Computed values

| Crystal | Symmetry | Method | net magnetic moment μ [μB/atom] |
|---|---|---|---|
| Cd₃Cl₂F₈Pb₂ | I4/mmm | r2SCAN+rVV10 | 0.00 |